Computed values

According to LDA, the Ni₃Zn₂Ga(110) surface (P4/mmm) (3.9 Å film) (remark: doubtful: it includes the strain energy of another functional's geometry) has a surface energy of 1.9 J/m2.
According to PBEsol, a film, in (001) orientation, of Sr₂AuC (about 10 Å thick, with Hg for the outermost Au) has a density of states within about 0.2 eV of the Fermi level of 1.072 states/eV per atom.